When the Fe-Ni-Ga compound FeNiGa2 (space group P4/mmm, tetragonal) is calculated with r2SCAN, the magnetization M is 0.58 μB per atom. We ran r2SCAN+rVV10 on Rb4Ag2SbAs (space group Amm2, orthorhombic) and found that its Bader volume averaged over Rb sites is 30.4 Å3, its Bader volume averaged over Ag sites is 32.4 Å3, its Bader volume averaged over Sb sites is 48.9 Å3 and its Bader volume averaged over As sites is 41.0 Å3. When rubidium potassium lead iodide (Rb3K3PbI8) (space group R-3m, rhombohedral) is calculated with r2SCAN+rVV10, the K NQCC (absolute value) is 0.668 MHz, the highest-frequency K NQR line is 0.350 MHz, the zz component of the Pb electric-field-gradient tensor in its principal axis system is 0.57 ×10²¹ V/m² and the electric field gradient asymmetry η at the lead nucleus is 0.00. We ran r2SCAN shifted to the HSE06 gap + spin-orbit coupling on C4H9Br2NO2Pb2 (space group P-1, triclinic) and found that its refractive index in the long-wavelength limit is 1.95, its electronic dielectric constant is 3.81, its refractive index at a wavelength of 589 nm is 2.03, its static electronic birefringence is 0.097, its double refraction for 589 nm light is 0.123 and its Abbe's number is 17. When calcium palladium arsenide (Ca3Pd7As4) (space group C2/m, monoclinic) is calculated with r2SCAN, the Ca 3d contribution to N(E_F) in states per eV per Ca atom is 0.24, the Pd 4d contribution to N(E_F) in states per eV per Pd atom is 0.37, the As 4s contribution to N(E_F) in states per eV per As atom is 0.042 and the As 4p contribution to N(E_F) in states per eV per As atom is 0.57. When the Sc-Ru-Cu-Ga compound ScRuCuGa (space group F-43m, cubic) is calculated with r2SCAN, the unscreened free-carrier plasma energy ħω_p is 5.44 eV, the lowest plasmon frequency is 14.83 eV, the absorptance averaged over the solar spectrum in the opaque limit is 42 %, the visible transmittance T_vis at a film thickness of 10 nm is 30 % and the average interband contribution to Im(ε) in the 800–2500 nm range is 30. When InTi5Se2S6 (space group C2/m, monoclinic) is calculated with HSE06, the calculated energy gap is 0.50 eV. When C24H8 (space group Cmc21, orthorhombic) is calculated with r2SCAN+rVV10, the electron effective mass m* is 7.20 m₀. We ran r2SCAN on NbCo2P (space group Pnma) and found that its nearest-neighbour Co–P distance is 2.21 Å and its nearest-neighbour Nb–P distance is 2.47 Å. When the Th-Ru-Ga compound ThRuGa2 (space group P21/m, monoclinic) is calculated with r2SCAN, the real part ε_1 of the complex permittivity for 633 nm light is 9.2 and the imaginary dielectric function ε_2(633 nm) is 26. When RbLaMgSe3 (space group Cmcm) is calculated with r2SCAN+rVV10, the DOS-weighted average of E − E_VBM over occupied Se 4p states is -1.26 eV. We ran r2SCAN on the Y-Mg-Ru compound Y4Mg3Ru (space group P4/mmm, tetragonal) and found that its ρλ along the worst axis is 19.4 ×10⁻¹⁶ Ω m² and its current spin polarisation P is -3 %. We ran r2SCAN on recoil-free γ-ray resonance absorption by iridium-193 in magnesium niobium iridium antimonide (MgNb2Ir3Sb3) (space group Cc, monoclinic) and found that its average Mössbauer isomer shift (IS) referenced to iridium metal is 0.41 mm/s. We ran r2SCAN+rVV10 on gold indium sulfide (AuInS2) (space group Ibam, orthorhombic) and found that its hole effective mass along c is 0.30 m₀, its hole eff. mass (b direction) is 0.60 m₀ and its hole effective mass along the a axis is 1.5 m₀. When KZnP3O9 (space group R3, rhombohedral) is calculated with r2SCAN shifted to the HSE06 gap, the refractive index in the long-wavelength limit is 1.52, the electronic dielectric constant is 2.31, the refractive index at a wavelength of 589 nm is 1.53, the static electronic birefringence is 0.017, the double refraction for 589 nm light is 0.018 and the Abbe's number is 81. We ran r2SCAN+U on LiMn(PO4)(OH) (space group P-1) and found that its Bader volume averaged over Li sites is 3.1 Å3, its Bader volume averaged over Mn sites is 7.9 Å3, its Bader volume averaged over H sites is 1.5 Å3, its Bader volume averaged over P sites is 2.8 Å3 and its Bader volume averaged over O sites is 14.3 Å3. When Rb2Si2O5 (space group C2/c, monoclinic) is calculated with r2SCAN, the hole mass m_h at 9 degrees from [101] is 3.5 m₀ and the hole mass m_h at 12 degrees from [10−1] is 19 m₀. We ran r2SCAN+rVV10 on plutonium antimonide (PuSb) (space group P4/mmm, tetragonal) and found that its L* value is 74, its CIELAB a* is 1, its colour coordinate b* is 14 and its C* value in CIELAB color space is 14. When β-MgCl2 (space group P-3m1) is calculated with GW (G₀W₀@r2SCAN), the calculated energy gap is 8.74 eV. As measured, MgCl2 (R-3m) has a band gap of 9.2 eV. When Tutton salt Tl2Zn(SO4)2·6H2O is calculated with HSE06, the calculated energy gap is 6.07 eV. When ErCuW2O8 (space group P2/c) is calculated with r2SCAN, the electron effective mass m* is 3.20 m₀. When the Ba-Pd-Ag-Ga compound Ba2Pd4AgGa3 (space group P-4m2, tetragonal) is calculated with r2SCAN, the mean atoms-in-molecules (AIM) charge on Ba is 1.28 e, the mean atoms-in-molecules (AIM) charge on Pd is -0.75 e, the mean atoms-in-molecules (AIM) charge on Ag is -0.18 e and the mean atoms-in-molecules (AIM) charge on Ga is 0.20 e. We ran r2SCAN+U on yttrium neptunium oxide (Y2NpO6) (space group Immm, orthorhombic) and found that its yttrium 4d occupation number per atom is 1.1, its DOS-weighted average of E − E_VBM over occupied Y 4d states is -3.24 eV, its neptunium 6d occupation number per atom is 1.5, its DOS-weighted average of E − E_VBM over occupied Np 6d states is -4.06 eV, its neptunium 5f occupation number per atom is 3.5 and its DOS-weighted average of E − E_VBM over occupied Np 5f states is -1.94 eV. When the Hf-Ni-Al compound Hf2NiAl8 (space group P4/mmm, tetragonal) is calculated with r2SCAN, the nearest-neighbour Ni–Al distance is 2.43 Å, the nearest-neighbour spacing d(Al–Al) is 2.64 Å and the nearest-neighbour Hf–Al distance is 2.85 Å.